Cu2HfSe3 (C2/m)
functional: PET-OMat-S (machine-learned potential)
modulus of rigidity (Hill average): 22.59 GPa
aggregate Young's modulus Y (VRH): 58.48 GPa
Poisson's ratio (Voigt–Reuss–Hill average): 0.294
longitudinal acoustic velocity (polycrystalline average): 3.310 km s⁻¹
shear sound speed (polycrystalline): 1.787 km s⁻¹
elastic-constant Debye temperature TD: 214.5 K

AlIn7Sb8 (R3m)
functional: PET-MAD-S 1.6+D3(BJ) (machine-learned potential)
elastic stiffness constant C44: 18.96 GPa
Poisson's ratio (Voigt–Reuss–Hill average): 0.296
HV (empirical estimate): 3.265 GPa
longitudinal acoustic velocity (polycrystalline average): 3.666 km s⁻¹
shear sound speed (polycrystalline): 1.972 km s⁻¹
elastic-constant Debye temperature TD: 203.0 K

Co2RhNi3Sc6 (Immm)
functional: DFT (PBEsol)
elastic-constant Debye temperature TD: 371.6 K

CdF6Tl2Zn (Fm-3m)
functional: DFT (r2SCAN)
theoretical minimum direct band gap: 4.480 eV

PbSi7 (Cmm2)
functional: GFN1-xTB (tight binding)
atomic volume: 25.4 Å³ per atom

FeNiRe (P3m1)
functional: hybrid DFT (HSE06)
remark: not the ground state; doubtful
formation energy from the elements: 0.16 eV atom⁻¹

Mg2O7SrTi2 (Imm2)
functional: DFT (r2SCAN)
lowest Γ-point phonon frequency excluding acoustic modes (imaginary reported as negative): -130.5 1/cm
relative permittivity εr (electronic contribution, averaged over directions): 4.571
zero-frequency electronic refractive index (directional average): 2.138

CrNi4Pd (F-43m)
functional: DFT (PBEsol)
remark: not the ground state
atomic volume: 11.5 Å³ per atom

F7LuRbY (Amm2)
functional: DFT (PBEsol)
elastic-constant Debye temperature TD: 303.0 K

CuGaMg6 (I4/mmm)
functional: OFR2
formation energy from the elements: -0.03 eV atom⁻¹

Ca3Sn2PbTe6 (C2/m)
functional: optB88-vdW
formation energy from the elements: -1.06 eV atom⁻¹

Ge2HfSi2W (P4mm)
functional: DFT (PBEsol)
ρλ perpendicular to the c-axis: 12.86 10⁻¹⁶ Ω m²
ρ × λ parallel to the c axis: 27.83 10⁻¹⁶ Ω m²
Poisson's ratio (Voigt–Reuss–Hill average): 0.193
longitudinal acoustic velocity (polycrystalline average): 5.732 km s⁻¹
shear sound speed (polycrystalline): 3.535 km s⁻¹
elastic-constant Debye temperature TD: 468.1 K

Ti4AlSn (C2/m)
functional: PET-OMAD-S (machine-learned potential)
bulk elastic modulus: 112 GPa

Ba2SeTe (P4/mmm)
functional: DFT-LDA
formation energy from the elements: -2.03 eV atom⁻¹

AlInN2 (R3m), (10-10) biaxial strain, ε = +3%
functional: B3PW91
theoretical minimum direct band gap: 1.887 eV
experimental value: Al0.5In0.5N (alloy, wurtzite, P63mc): optical gap = 2.56 eV (film, sputtered on sapphire, degenerate n-type 10^20-10^21 cm-3, Burstein-Moss shifted)

Ag5AuCa2Ga4 (Immm)
functional: PET-MAD-S 1.6 (machine-learned potential)
shear sound speed (polycrystalline): 2.140 km s⁻¹
elastic-constant Debye temperature TD: 264.8 K